## ZrSiO4 (I41/amd), La on Zr's site next to interstitial H, charge +2, spin 1, about C1 symmetry, nucleus: O with 1 Si at 1.66 Å and 2 Zr at 2.23 to 2.31 Å, 7.93 Å from the atom with the most spin
DD-PBE0 on HSE06 geometries results
remark: the defect's images may have set the spin's place
isotropic hyperfine interaction with the oxygen-17 nucleus: -30.0 MHz
electron–nuclear dipolar coupling constant T for ¹⁷O (A∥ = A_iso + 2T): -33.4 MHz
C_Q(¹⁷O): -5.07 MHz
Voronoi spin population of the atom: 0.403 electrons

## monoclinic ZrO₂ (P2₁/c), substitutional F on the O site neighboring substitutional Ge on the Zr site, charge 0, spin 1/2, on the O site with 3 Zr at a mean 2.09 Å, about C1 symmetry, nucleus: O with 3 Zr at 2.12 to 2.24 Å and 1 Ge at 2.23 Å, 2.23 Å from the atom with the most spin
DD-PBE0 on HSE06 geometries results
remark: this charge is never the stable one
isotropic hyperfine interaction with the oxygen-17 nucleus: -83.1 MHz
electron–nuclear dipolar coupling constant T for ¹⁷O (A∥ = A_iso + 2T): -15.1 MHz
C_Q(¹⁷O): -1.71 MHz
Voronoi spin population of the atom: 0.103 electrons

## monoclinic HfO₂, substitutional Ir on the Hf site, charge +2, spin 3/2, about C1 symmetry, nucleus: O with 1 Ir at 1.99 Å and 3 Hf at 2.21 to 2.40 Å, 1.99 Å from the atom with the most spin
PBEsol on HSE06 geometries results
remark: the ground state is unsure
isotropic hyperfine interaction with the oxygen-17 nucleus: -2.66 MHz
electron–nuclear dipolar coupling constant T for ¹⁷O (A∥ = A_iso + 2T): 3.97 MHz
C_Q(¹⁷O): -4.30 MHz
Voronoi spin population of the atom: 0.143 electrons

## theta-Al₂O₃ (C2/m), substitutional F on the O site neighboring substitutional Ga on the Al site, charge 0, spin 1/2, on the Al site with 4 O at a mean 1.77 Å and the O site with 3 Al at a mean 1.83 Å, about Cs symmetry, nucleus: O with 3 Al at 1.77 to 1.88 Å, 3.46 Å from the atom with the most spin, mean of 2 alike
r²SCAN on HSE06 geometries results
remark: this charge is never the stable one; in a test radical the isotropic part was over 25% off the all-electron value
isotropic hyperfine interaction with the oxygen-17 nucleus: -10.5 MHz
electron–nuclear dipolar coupling constant T for ¹⁷O (A∥ = A_iso + 2T): -0.99 MHz

## monoclinic Ga₂O₃, substitutional Li on the Ga site neighboring substitutional N on the O site, charge +2, spin 1/2, on the Ga site with 4 O at a mean 1.84 Å and the O site with 3 Ga at a mean 1.87 Å, about C1 symmetry, nucleus: O with 1 N at 1.34 Å, 1 Li at 1.88 Å and 1 Ga at 2.15 Å, 1.34 Å from the atom with the most spin
PBEsol on HSE06 geometries results
isotropic hyperfine interaction with the oxygen-17 nucleus: -8.29 MHz
electron–nuclear dipolar coupling constant T for ¹⁷O (A∥ = A_iso + 2T): -33.5 MHz
C_Q(¹⁷O): -12.3 MHz
Voronoi spin population of the atom: 0.194 electrons

## ordered Hf₀.₅Zr₀.₅O₂ (Pc), substitutional Mn on the Hf site, polar orthorhombic phase, Hf and Zr in alternate (001) planes, charge +1, spin 2, about C1 symmetry, nucleus: O with 1 Mn at 1.97 Å, 1 Zr at 2.41 Å and 1 Hf at 2.51 Å, 1.97 Å from the atom with the most spin
r²SCAN on HSE06 geometries results
remark: a state with opposed spins is lower; the ground state is unsure; in a test radical the isotropic part was over 25% off the all-electron value
isotropic hyperfine interaction with the oxygen-17 nucleus: -23.5 MHz
electron–nuclear dipolar coupling constant T for ¹⁷O (A∥ = A_iso + 2T): -27.5 MHz

## hexagonal La₂O₃ (P3̄m1), substitutional N on the O site neighboring substitutional Zr on the La site, charge +3, spin 1/2, on the O site with 4 La at a mean 2.39 Å, about C1 symmetry, nucleus: O with 1 Zr at 2.14 Å and 4 La at 2.70 to 2.94 Å, 2.73 Å from the atom with the most spin
HSE results
isotropic hyperfine interaction with the oxygen-17 nucleus: -7.16 MHz
electron–nuclear dipolar coupling constant T for ¹⁷O (A∥ = A_iso + 2T): -4.04 MHz
C_Q(¹⁷O): 1.22 MHz
EFG asymmetry parameter η: 0.70
Voronoi spin population of the atom: 0.022 electrons
s contribution to the site's PAW-sphere spin magnetisation: 0.001 electrons

## cubic Y2O3 (Ia-3), N on O's site next to Si on Y's site, charge -1, spin 1/2, on the Y site with 6 O at a mean 2.28 Å, about C1 symmetry, nucleus: O with 4 Y at 2.23 to 2.30 Å, 4.26 Å from the atom with the most spin
DD-PBE0 on HSE06 geometries results
remark: this charge is never the stable one
isotropic hyperfine interaction with the oxygen-17 nucleus: -18.3 MHz
electron–nuclear dipolar coupling constant T for ¹⁷O (A∥ = A_iso + 2T): -3.67 MHz
C_Q(¹⁷O): -1.07 MHz
Voronoi spin population of the atom: 0.069 electrons

## rutile GeO2 (P42/mnm), Fe on Ge's site, charge 0, spin 1, about D2h symmetry, nucleus: O with 1 Fe at 1.88 Å and 2 Ge at 1.89 Å, 1.88 Å from the atom with the most spin, mean of 2 alike
PBEsol on HSE06 geometries results
isotropic hyperfine interaction with the oxygen-17 nucleus: 0.59 MHz
electron–nuclear dipolar coupling constant T for ¹⁷O (A∥ = A_iso + 2T): -4.34 MHz
C_Q(¹⁷O): 7.72 MHz
Voronoi spin population of the atom: 0.045 electrons

## hafnon (HfSiO₄), substitutional Al on the Si site neighboring H at an interstitial site, charge +1, spin 1/2, about C1 symmetry, nucleus: O with 1 Si at 1.63 Å and 2 Hf at 2.12 to 2.33 Å, 2.67 Å from the atom with the most spin
DD-PBE0 on HSE06 geometries results
isotropic hyperfine interaction with the oxygen-17 nucleus: -9.83 MHz
electron–nuclear dipolar coupling constant T for ¹⁷O (A∥ = A_iso + 2T): -9.83 MHz
C_Q(¹⁷O): 3.16 MHz
Voronoi spin population of the atom: 0.054 electrons

## low quartz (SiO₂), substitutional Hf on the Si site neighboring substitutional P on the Si site, charge 0, spin 1/2, about C1 symmetry, nucleus: O with 1 P at 1.60 Å and 1 Si at 1.64 Å, 1.6 Å from the atom with the most spin
DD-PBE0 on HSE06 geometries results
remark: this charge is never the stable one
isotropic hyperfine interaction with the oxygen-17 nucleus: -41.1 MHz
electron–nuclear dipolar coupling constant T for ¹⁷O (A∥ = A_iso + 2T): -5.60 MHz
C_Q(¹⁷O): -7.58 MHz
Voronoi spin population of the atom: 0.035 electrons

## rutile SnO2 (P42/mnm), In on Sn's site next to N on O's site, charge +3, spin 1/2, about C1 symmetry, nucleus: O with 1 N at 1.36 Å and 2 Sn at 2.24 Å, 1.36 Å from the atom with the most spin
HSE results
isotropic hyperfine interaction with the oxygen-17 nucleus: -8.31 MHz
electron–nuclear dipolar coupling constant T for ¹⁷O (A∥ = A_iso + 2T): -16.3 MHz
C_Q(¹⁷O): -12.4 MHz
EFG asymmetry parameter η: 0.80
Voronoi spin population of the atom: 0.088 electrons
s contribution to the site's PAW-sphere spin magnetisation: 0.001 electrons

## rutile TiO2 (P42/mnm), Co on Ti's site, charge 0, spin 1/2, about C1 symmetry, nucleus: O with 3 Ti at 1.92 to 2.01 Å, 4.05 Å from the atom with the most spin
DD-PBE0 on HSE06 geometries results
remark: a lower, rearranged state exists
isotropic hyperfine interaction with the oxygen-17 nucleus: -0.44 MHz
electron–nuclear dipolar coupling constant T for ¹⁷O (A∥ = A_iso + 2T): -0.72 MHz
Voronoi spin population of the atom: 0.004 electrons

## periclase (MgO), substitutional F on the O site neighboring a Mg vacancy, charge +2, spin 3/2, about C2v symmetry, nucleus: O with 6 Mg at 2.08 to 2.14 Å, 2.93 Å from the atom with the most spin, mean of 4 alike
DD-PBE0 on HSE06 geometries results
remark: HSE06, which gave the structure, may spread the hole too far
isotropic hyperfine interaction with the oxygen-17 nucleus: -0.89 MHz
electron–nuclear dipolar coupling constant T for ¹⁷O (A∥ = A_iso + 2T): -1.57 MHz
C_Q(¹⁷O): -0.67 MHz
Voronoi spin population of the atom: 0.025 electrons